DFT results

1. HgGeS (space group P2₁/m, No. 11): DFT-HSE06 (remark: with a gap too narrow to bar tunnelling) n-channel DIBL coefficient 49 mV/V, inverse subthreshold slope of the n-channel FET 69 mV per decade
2. CsYHgSe₃ (cesium yttrium mercury selenide) (space group Cmcm, No. 63): DFT-HSE06 n-channel DIBL coefficient 79 mV/V, channel electron mobility in the transport direction 57.8 cm2/V·s, electron–polar-phonon scattering rate in the channel 131.2 per ps, inverse subthreshold slope of the n-channel FET 74 mV per decade
3. ordered Hg₀.₅Cd₀.₅O (space group C2/m, No. 12): DFT-HSE06 n-channel DIBL coefficient 48 mV/V, channel electron mobility in the transport direction 130 cm2/V·s, electron–polar-phonon scattering rate in the channel 50.4 per ps, inverse subthreshold slope of the n-channel FET 69 mV per decade
4. Ho₂CCl₂ (space group R3̄m, No. 166): DFT-HSE06 n-channel DIBL coefficient 121 mV/V, channel electron mobility in the transport direction 78.0 cm2/V·s, electron–polar-phonon scattering rate in the channel 59.2 per ps, inverse subthreshold slope of the n-channel FET 80 mV per decade
5. ScSb₃S₆ (space group R3̄, No. 148): DFT-HSE06 (remark: with a gap too narrow to bar tunnelling) n-channel DIBL coefficient 192 mV/V, inverse subthreshold slope of the n-channel FET 89 mV per decade
6. Tl₂Hg₃S₄ (thallium mercury sulfide) (space group C2/c, No. 15): DFT-HSE06 n-channel DIBL coefficient 84 mV/V, channel electron mobility in the transport direction 34.7 cm2/V·s, electron–polar-phonon scattering rate in the channel 129.8 per ps, inverse subthreshold slope of the n-channel FET 76 mV per decade